Simulation summary

Ru(0001)-(2×2)-O (0.25 ML, hcp sites), tricarbonyl(trimethylenemethane)ruthenium adsorbed, 1.01 nm² supercell by r2SCAN+rVV10 (remark: not checked against measurements) → ΔE_ads for the molecularly adsorbed state (negative = stable) -3.38 eV
methylated amorphous SiO2 with 2.8 Si-CH3/nm² and 1.4 OH/nm² (model of SiOCH), tricarbonyl(trimethylenemethane)ruthenium adsorbed on a full inhibitor layer of pivalic acid (bound by tBuCOOH + OH* → C5H9O2* + H2O; 0.7 per nm²), 1.45 nm² supercell by transition-state theory on optB88-vdW//r2SCAN+rVV10 (remark: not checked against measurements; one patch of a glass that a learned potential made; the slab may have a lower form; with estimated vibrations) → decadic logarithm of the molecular desorption rate constant in s⁻¹ at 150 °C 9.8, decadic logarithm of the molecular desorption rate constant in s⁻¹ at 250 °C 11.3, decadic logarithm of the molecular desorption rate constant in s⁻¹ at 350 °C 12.3
HBr-adsorbed a-InGaZnO4 (1.7 HBr/nm², initially bare surface), 1.16 nm² surface cell by HSE06//r2SCAN+rVV10 (remark: a rebuilt layer, which a real surface needn't reach; one patch of a glass that a learned potential made) → E_VBM − E_vac for the upper half of the slab -7.99 eV, CBM of the slab's upper half vs. vacuum -5.12 eV
perfect crystal of bcc Mo, tensile test along the (112) normal at 0 K with fixed in-plane lattice parameters and no shear, slip prevented by using the smallest cell, tension taken as positive by RPBE → normal stress under 34.5% tensile strain 39.7 GPa, normal stress under 35.25% tensile strain 39.7 GPa, normal stress under 36% tensile strain 39.6 GPa, normal stress under 39% tensile strain 39.4 GPa, normal stress under 42% tensile strain 38.9 GPa
monoclinic HfO2 (P21/c), N on O's site next to Si on Hf's site, charge +2, spin 1/2, on the O site with 3 Hf at a mean 2.08 Å, about C1 symmetry, nucleus: O with 1 N at 1.36 Å and 2 Hf at 2.07 to 2.18 Å, 1.36 Å from the atom with the most spin by r2SCAN on HSE06 geometries → oxygen-17 quadrupole coupling constant (QCC) -11.0 MHz, Voronoi atomic spin population ρ 0.169 electrons
splitting of adsorbed CHCHCHCH into adsorbed CHCHCCH and one hydrogen adatom on the silicon-terminated (10-11) plane of hexagonal MoSi2 by r2SCAN+rVV10//rev-vdW-DF2 (remark: not checked against measurements) → reaction energy for separately adsorbed reactants and products -0.47 eV
c-silicon, Mo_Si, charge -1, spin 1/2, about D2d symmetry, nucleus: Si with 4 Si at 2.36 Å, 6.67 Å from the atom with the most spin, mean of 8 alike by PBEsol on HSE06 geometries → Voronoi atomic spin population ρ 0.000 electrons
face-centered cubic iridium, diffusion of the Sn_Ir-V_Ir complex, path: the lowest for long-range travel by DFT-PBEsol (remark: this method missed its lab check) → migration energy Em at ΔV/V0 = -1.5% (hydrostatic) 3.157 eV, migration energy Em at ΔV/V0 = +1.5% (hydrostatic) 2.930 eV, Em at -2% biaxial (111) in-plane strain, most favourable orientation 3.208 eV, Em at +2% biaxial (111) in-plane strain, most favourable orientation 2.774 eV, Em under [100] uniaxial stress at -1% strain (most favourable orientation) 3.010 eV, Em under [100] uniaxial stress at +1% strain (most favourable orientation) 2.894 eV